Calculated properties

crystal & space group & functional & result \\
\hline
LiCa$_2$IO$_6$ & #14 & r2SCAN + SOC & r2SCAN band gap with spin-orbit coupling 3.86 eV \\
YAg$_2$BiS$_4$ & #10 & DFT (r2SCAN) & E$_{form}$ -0.92 eV/atom \\
SrCu$_4$TiO(PO$_4$)$_4$ & #90 & r2SCAN+U & Curie-Weiss temperature θ$_{CW}$ -11 K \\
V$_3$Ni$_4$As$_4$ & #6 & DFT (r2SCAN) & V/N 14.0 Å3/atom \\